Compound	Space group	Functional	Remark	Result
K3H2Cl	P-3m1	PBEsol+D3(BJ)-ATM	doubtful	harmonic average of the effective mass of holes over crystal directions 2.399 m0
HfSiC$_2$	Cm	r2SCAN	doubtful	harmonic average of the effective mass of holes over crystal directions 1.346 m0
Al4GaN3O3	Pmm2	MS0	doubtful	harmonic average of the effective mass of holes over crystal directions 2.426 m0
Zn$_5$Be$_3$S$_7$Se	P3m1	r2SCAN	-	harmonic average of the effective mass of holes over crystal directions 0.462 m0
Ti2Pt2GeSi	R3m	LDA	-	harmonic average of the effective mass of holes over crystal directions 0.719 m0
GaInTe$_5$	Cmc2$_1$	rVV10	doubtful	harmonic average of the effective mass of holes over crystal directions 0.353 m0
ReAuO$_4$	I-4	PBEsol	-	harmonic average of the effective mass of holes over crystal directions 1.312 m0
ordered K$_{0.25}$Rb$_{0.75}$TlS	P3m1	r2SCAN	-	harmonic average of the effective mass of holes over crystal directions 1.206 m0; frequency of the highest optical mode at Γ in the computed cell 218.9 cm^-1; ΔH$_{mix}$ relative to RbTlS (P3m1) and KTlS (P3m1) 0.533 meV atom⁻¹